crystal; space group; theory; E_coh [eV/atom]; measured
ruthenium; P6₃/mmc; RPBE; 5.98; Ru (hexagonal, P63/mmc): cohesive energy 6.74 eV per atom
magnesium; P6₃/mmc; rev-vdW-DF2; 1.37; Mg (hcp, P63/mmc): cohesive energy 146 kJ/mol (0 K)
molybdenum; Im-3m; RPBE; 5.65; cohesive energy 6.82 eV per atom (bcc)
Ni; Fm-3m; RPBE; 4.13; cohesive energy 4.46 eV per atom